Calculations on diffusion of the pair of substitutional Mo and a vacancy on Si sites along the (110) twin boundary in MnP-type NiSi with GGA-PBEsol (remark: not checked against measurements) yield a defect segregation energy with respect to bulk NiSi (negative = bound) of -1.84 eV.